Simulation summary

formula & space group & method & result \\
\hline
AlMnGe & I4mm & BEEF-vdW & ΔHf -0.18 eV per atom \\
ordered Sr2.5Ca0.5Ag2Li & C2/m & DFT-r2SCAN & calculated band-gap energy 0.00 eV \\
Nb2ZrN3 & P-6m2 & BLYP & density of states within about 0.4 eV of the Fermi energy 0.333 states/eV per atom \\
Ag2SrSiSe4 & I-42m & SevenNet-0 (machine-learned potential) & ΔHf -0.76 eV per atom \\